Task: estimate the DFT (PBEsol) result for Nd₂CuO₄ [I4/mmm, No. 139] (external pressure of 6 GPa).
Answer: volumetric change -3.613 %

Q: What does DFT (r2SCAN) give for In₄Al₃As₄P₃ [R3m, No. 160] (external pressure of 1.5 GPa)?
A: The volumetric change is -2.041 %.

Task: estimate the DFT (r2SCAN) result for Ti6Al2O [P-3m1] (at 9 GPa).
Answer: volumetric change -5.599 %

Q: What does DFT (PBEsol) give for Mn₃Sn [P6₃/mmc, No. 194] (external pressure of 4 GPa)?
A: The volumetric change is -2.201 %.

Q: What does DFT (PBEsol) give for NiCu [P3m1, No. 156] (external pressure of 4 GPa)?
A: The volumetric change is -1.957 %.

Q: What does r2SCAN+D3(BJ) give for TiS₂ [R3̄m, No. 166] (external pressure of 2 GPa)?
A: The volumetric change is -5.041 %.

Task: estimate the DFT (r2SCAN) result for Ru₄RhNi [P3m1, No. 156] (external pressure of 2.5 GPa).
Answer: volumetric change -0.803 %

Task: estimate the DFT (r2SCAN) result for Ni8AuInSn2 [P3m1] (at 16 GPa).
Answer: volumetric change -7.813 %

Q: What does DFT (r2SCAN) give for TiNi3SiGe [P-6m2] (at 6 GPa)?
A: The volumetric change is -3.232 %.

Task: estimate the DFT (r2SCAN) result for Pd9AgBi2 [P4/mmm] (at 4 GPa).
Answer: volumetric change -2.502 %

Task: estimate the DFT (r2SCAN) result for Ta₇Ni [I4/mmm, No. 139] (external pressure of 4.5 GPa).
Answer: volumetric change -2.084 %

Q: What does DFT (r2SCAN) give for ZnWN₂ [P6₃mc, No. 186] (external pressure of 5 GPa)?
A: The volumetric change is -1.760 %.

Q: What does DFT (PBEsol) give for ScFe₂Ga₄ [I4/mmm, No. 139] (external pressure of 8 GPa)?
A: The volumetric change is -5.370 %.

Task: estimate the DFT (r2SCAN) result for Nb₃Si₅C₈ [P3m1, No. 156] (external pressure of 3 GPa).
Answer: volumetric change -1.413 %

Q: What does DFT (PBEsol) give for BaSrZr₂O₆ [R3m, No. 160] (external pressure of 5 GPa)?
A: The volumetric change is -2.943 %.

Task: estimate the r2SCAN+rVV10 result for HfSTe [R3̄m, No. 166] (external pressure of 8 GPa).
Answer: volumetric change -14.48 %

Task: estimate the HSE06+D3 result for rhombohedral S (external pressure of 2 GPa).
Answer: volumetric change -16.79 %

Task: estimate the DFT (r2SCAN) result for CePtSi [I4₁md, No. 109] (external pressure of 1.5 GPa).
Answer: volumetric change -1.159 %

Task: estimate the DFT (r2SCAN) result for AgZrNO [P4/mmm, No. 123] (external pressure of 2.5 GPa).
Answer: volumetric change -1.188 %

Task: estimate the r2SCAN+D3(BJ) result for HfSnPtTe₆ [P3m1, No. 156] (external pressure of 3 GPa).
Answer: volumetric change -6.953 %

Q: What does DFT (r2SCAN) give for Y2AsSb [P3m1] (at 3 GPa)?
A: The volumetric change is -3.880 %.

Q: What does DFT (PBEsol) give for Mg₂GdAg [I4/mmm, No. 139] (external pressure of 4.5 GPa)?
A: The volumetric change is -7.088 %.

Q: What does DFT (r2SCAN) give for Ge5SSe2Te2 [R-3m] (at 3 GPa)?
A: The volumetric change is -4.502 %.

Q: What does hybrid DFT (HSE06) give for Mg₃Zn₃S₂Se₄ [P3m1, No. 156] (external pressure of 1 GPa)?
A: The volumetric change is -1.629 %.